r2SCAN meta-GGA predicts that Ba3LuIr2O9 [P63/mmc] has a compression modulus of 137 GPa.

HSE06 hybrid DFT gives ordered ScI1.5Br0.5 [#12] a max. abs. magnetic moment per Sc atom (within atomic spheres) of 0.58 μB.